DFT results

ZnF2(110) slab, ligand transfer F* + SiHCl(CH3)2 → Cl* + SiHF(CH3)2, which hands Cl to a top Zn atom (originally bonded to 5 F), 1.65 nm² slab cell
functional: r2SCAN+rVV10
remark: this method missed its lab check on barriers
E(TS) − E(adsorbed state): 0.90 eV
apparent activation barrier relative to the separated reactants: -0.26 eV
backward barrier from the adsorbed product state: 0.89 eV

hydrogenated amorphous silicon nitride (SiN:H) with 20% H (modelled as Si44N62H26), reaction Si-N + H2 → Si-H + H-N of one molecule with one Si-N bond, at the bond with the lowest transition state found
functional: PBE0-D3(BJ) on r2SCAN+rVV10 geometries
remark: barely checked against measurements; the glass is a bond-switching model; probably about 0.2 eV too low, to judge by coupled cluster on molecules; the attacked bond doesn't fully break
Ea (from the molecule's lowest state next to the bond): 1.11 eV

Re(0001) at a terrace loading of 5.7 Cl/nm², etch step *ReCl2 + *Cl → ReCl3(g) (the Re is an adatom, and takes Cl from the terrace), 1.05 nm² slab cell
functional: rev-vdW-DF2//r2SCAN+rVV10
remark: not checked against measurements
activation energy Ea: 0.92 eV
backward barrier from the adsorbed product state: 0.31 eV

hydroxylated m-HfO2(-111) (2.3 terminal OH/nm², 2.3 bridging OH/nm²), reaction Hf(NMe2)4 → HfC6H18N3* + C2H6N(H)* (in which the surface's O-H bond parts, with what it took from the surface in brackets; Hf(NMe2)4 = tetrakis(dimethylamido)hafnium), in-plane cell area 1.31 nm²
functional: optB88-vdW//r2SCAN+rVV10
remark: r2SCAN+rVV10 missed its lab check on barriers
surface reaction barrier starting from the adsorbed state: 0.99 eV
ΔETS (vs. separated reactants): -1.80 eV

(101) surface of α-cristobalite SiO2 at a coverage of 4.9 OCH3 nm⁻², reaction OMe* + aniline → NHPh* + MeOH, in-plane cell area 1.63 nm²
functional: HSE06-D3(BJ)//r2SCAN+rVV10
remark: r2SCAN+rVV10 missed its lab check on barriers
surface reaction barrier starting from the adsorbed state: 2.06 eV
ΔETS (vs. separated reactants): 1.40 eV

Ge(100)-(2×1), with one H on each dimer atom, etch step (*Ge)2(*GeH)GeF + H2O(g) → (*Ge)2GeF(OH) + *GeH2 (H2O breaking the Ge-Ge dimer bond), 1.28 nm² cell
functional: RPBE//r2SCAN+rVV10
remark: r2SCAN+rVV10 missed its lab check on barriers
E_act (adsorbed reactants → TS): 1.13 eV
transition state energy ETS referenced to the free reactants: 1.11 eV
ΔE‡_rev: 0.84 eV

clean Ge(001)-2×1, reaction BH3(g) → BH2* + H* (dissociative adsorption; BH2 goes to the Sn atom and H to the Ge atom) at the two atoms of one dimer (bare Ge and bare Sn), 2.56 nm² cell
functional: RPBE//r2SCAN+rVV10
remark: r2SCAN+rVV10 missed its lab check on barriers; the adsorbed state is at another site
barrier height referenced to the adsorbed state: 0.46 eV

clean a-Al2O3, ligand transfer O* + CCl4 → O-CCl3* + Cl*, which hands Cl to a top Al atom (originally bonded to 3 O), 1.11 nm² slab cell
functional: RPBE//r2SCAN+rVV10
remark: not checked against measurements; one patch of a glass that a learned potential made
E(TS) − E(adsorbed state): 0.31 eV
apparent activation barrier relative to the separated reactants: 0.62 eV
backward reaction barrier: 1.97 eV
effective activation energy Ea,eff (largest uphill climb from any state to a later one): 0.63 eV